First-principles data

Cl2 adsorbed on a free monolayer of WS2, coverage 0.72 per nm², intact | HSE06-D3//r2SCAN+rVV10 (remark: not checked against measurements) | ΔE$_{ads}$ (negative means binding): -0.31 eV
Al$_2$O$_3$ on In$_3$GaZn$_2$O$_8$ (both amorphous), O vacancy (charge 0; 0.4 Å into the amorphous Al2O3 from the interface; nearest its centre are Zn at 1.7 Å, Al at 1.8 Å and Zn at 1.8 Å) in a stack | PBEsol on HSE06 geometries (remark: atoms' shifts narrowly missed their lab check; one small model of the interface) | defect-induced O 1s BE shift in the initial-state approximation (one atom, 2.8 Å from the defect center): 0.15 eV | defect-induced O 1s core-level binding energy shift (initial-state approximation, single atom at 2.9 Å from the defect centre, lower-valued of 2 groups there): 0.23 eV | initial-state O 1s core-electron binding energy shift (ΔCEBE) induced by the defect on one atom lying 2.9 Å from its centre, the higher in value of 2 classes at that radius: 0.44 eV | defect-induced O 1s core-level binding energy shift (initial-state approximation, single atom at 3.0 Å from the defect centre, 3rd highest in value of 3 groups there): 0.02 eV | initial-state O 1s core-electron binding energy shift (ΔCEBE) induced by the defect on one atom lying 3.0 Å from its centre, the 2nd of 3 classes at that radius from highest to lowest value: 0.12 eV | defect-induced initial-state O 1s binding-energy shift for one atom 3.0 Å from the defect center (highest value among 3 site types at that distance): 0.18 eV